{"compound": "Fe3Co3Ga2", "space_group": "Pmmm", "system": "platinum dopant on an iron site (Pt_Fe) (next to 4 Fe and 4 Ga), 16.7% Pt", "method": "r²SCAN", "density of states within about 0.4 eV of the Fermi level [states/eV per atom]": 0.401, "spin polarisation near the Fermi level [%]": -19.74, "net spin moment of the cell [μB]": 22.24, "largest spin moment on one atom [μB]": 3.057}
{"compound": "Ce4TeSe3F4", "space_group": "I4mm", "method": "SevenNet-0 (machine-learned potential)", "energy of formation [eV per atom]": -2.69}
{"compound": "Cd5Hg2ZnS8", "space_group": "P1", "system": "neutral antisite mercury on the cadmium sublattice (Hg_Cd) (site 4 of 5), 32-atom cell", "method": "HISS", "computed widest gap near the Fermi level [eV]": 2.087, "computed gap between filled and empty levels [eV]": 2.087}
{"compound": "VNi(1 0 0)", "space_group": "P4/nmm", "system": "8.8 Å film", "method": "WC", "work function [eV]": 3.70}
{"compound": "NbZn2Ga", "space_group": "P4/mmm", "system": "neutral gallium-site vacancy (V_Ga), 32-atom cell", "method": "HISS", "density of states within about 0.4 eV of the Fermi level [states/eV per atom]": 0.222}
{"compound": "Ti3TaIn2(1 1 0)", "space_group": "P4/mmm", "system": "9.3 Å film", "method": "r²SCAN+SOC", "surface energy [J/m²]": 1.79}
{"compound": "Zr3PtCu2Al3(10-10)", "space_group": "P-62m", "system": "5.7 Å film", "method": "r²SCAN", "work function [eV]": 3.27}
{"compound": "La4YCu5", "space_group": "P4/mmm", "system": "(110) surface, 5.0 Å film", "method": "r²SCAN", "mean distance to the nearest neighbour [Å]": 2.791, "distance between the film's outermost nuclei [Å]": 2.889, "shortest distance between two atoms [Å]": 2.695}
{"compound": "LaTiPt2Zn(1 0 0)", "space_group": "I-4m2", "system": "8.1 Å film", "method": "r²SCAN", "density of states within about 0.2 eV of the Fermi level [states/eV per atom]": 1.052}
{"compound": "V12Cr2FeRu", "space_group": "I4/mmm", "method": "r²SCAN", "volume [Å³ per atom]": 12.7}
{"compound": "Cu2Te", "space_group": "Cmcm", "system": "neutral copper-site vacancy (V_Cu) (10-fold site), 36-atom cell", "method": "HSE06+D3(BJ)", "density of states within about 0.4 eV of the Fermi level [states/eV per atom]": 0.320}
{"compound": "fluorite-type FeSi2(1 1 0)", "system": "9.4 Å film", "method": "WC", "density of states within about 0.2 eV of the Fermi level [states/eV per atom]": 0.704}
{"compound": "MgHg2ZnTe4(11-20)", "space_group": "R3m", "system": "4.5 Å film", "method": "HLE16", "ionization potential [eV]": 6.72}
{"compound": "YNi4GaAl2", "space_group": "R-3m", "method": "N12", "remark": "doubtful: the average over energy may be far from the value at the Fermi level itself, and can even change the other way", "density of states within about 0.4 eV of the Fermi level [states/eV per atom]": 0.534}
{"compound": "Zr3Ti2TaN6", "space_group": "C2/m", "system": "phosphorus dopant on a nitrogen site (P_N) (site 2 of 2), 1 in 18", "method": "GGA-PBEsol", "density of states within about 0.4 eV of the Fermi level [states/eV per atom]": 0.394}
{"compound": "Nb2Al", "space_group": "I4/mcm", "system": "neutral niobium-site vacancy (V_Nb), 24-atom cell", "method": "MS-B86bl", "density of states within about 0.4 eV of the Fermi level [states/eV per atom]": 0.755}
{"compound": "In2CrO6", "space_group": "I-42m", "method": "TASK", "median energy of the optical transitions [eV]": 5.783}
{"compound": "IrCo2Ag", "space_group": "R-3m", "system": "nickel dopant on a cobalt site (Ni_Co) (next to 9 Co and 3 Ir), 25% Ni", "method": "LDA", "density of states within about 0.4 eV of the Fermi level [states/eV per atom]": 1.079, "spin polarisation near the Fermi level [%]": -40.78, "net spin moment of the cell [μB]": 5.275, "largest spin moment on one atom [μB]": 1.709}
{"compound": "BaSrCdPBi(1 0 0)", "space_group": "Cmc21", "system": "9.2 Å film", "method": "HISS", "computed band gap [eV]": 0.96}
{"compound": "InAlN2", "space_group": "Pmn21", "system": "neutral nitrogen-site vacancy (V_N) (site 2 of 4), 32-atom cell", "experimental value": "Al0.5In0.5N (alloy, wurtzite, P63mc): optical gap 2.56 eV (film, sputtered on sapphire, degenerate n-type 10^20-10^21 cm-3, Burstein-Moss shifted)", "method": "DSH", "remark": "doubtful", "computed widest gap near the Fermi level [eV]": 2.029, "net spin moment of the cell [μB]": 0.500, "largest spin moment on one atom [μB]": 0.086}
{"compound": "RbCaSb", "space_group": "P4/nmm", "system": "(100) surface, 10.7 Å film", "method": "PET-OMAD-S (machine-learned potential)", "surface energy [J/m²]": 0.41}
{"compound": "MgCdHg2Te4", "space_group": "R3m", "system": "(11-20) surface, 6.9 Å film", "method": "GGA-PBEsol", "computed band gap [eV]": 1.23}
{"compound": "NbMo2S2Se4", "space_group": "Cm", "system": "2D sheet, 2 layers", "method": "r²SCAN+D3(BJ)", "work function [eV]": 5.73}
{"compound": "Zn8SSe7", "space_group": "R3m", "system": "neutral zinc-site vacancy (V_Zn) (site 8 of 8), 48-atom cell, from the pure elements", "method": "r²SCAN+rVV10", "remark": "doubtful: it includes the strain energy of another functional's geometry", "defect formation energy [eV]": 3.89}
{"compound": "GaAl2P3(1 1 0)", "space_group": "C2221", "system": "15.5 Å film", "method": "GGA-PBEsol", "surface energy [J/m²]": 1.56}
{"compound": "FeGe2", "space_group": "I4/mcm", "system": "(100) surface, 8.7 Å film", "method": "GGA-PBEsol", "work function [eV]": 4.77}
{"compound": "IrF3", "space_group": "R-3c", "system": "(11-20) surface, 12.4 Å film", "method": "HISS+SOC", "remark": "doubtful: it includes the strain energy of another functional's geometry", "surface energy [J/m²]": 1.32}
{"compound": "orthorhombic YTiO3", "system": "tungsten dopant on a titanium site (W_Ti), 1 in 8", "method": "r²SCAN", "substitution energy [eV]": 5.00}
{"compound": "Au", "space_group": "Im-3m", "system": "substitutional beryllium impurity (Be_Au), 1 in 32", "method": "HISS", "density of states within about 0.4 eV of the Fermi level [states/eV per atom]": 0.231}
{"compound": "CrS2", "space_group": "R3m", "system": "neutral chromium-site vacancy (V_Cr), 48-atom cell", "method": "TM", "remark": "doubtful", "net spin moment of the cell [μB]": 4.001, "largest spin moment on one atom [μB]": 1.014}
{"compound": "TiW6", "space_group": "R-3m", "system": "tantalum dopant on a titanium site (Ta_Ti), 1 in 4", "method": "r²SCAN", "lattice constant a [Å]": 4.479, "lattice constant c [Å]": 19.22, "mean distance from the doped site to its 8 nearest neighbours [Å]": 2.761, "change in volume per atom [%]": 0.521}
{"compound": "Ga3S4", "space_group": "I41/amd", "system": "neutral sulfur-site vacancy (V_S), 28-atom cell, S-rich", "method": "r²SCAN", "remark": "doubtful: it includes the strain energy of another functional's geometry", "defect formation energy [eV]": 1.60}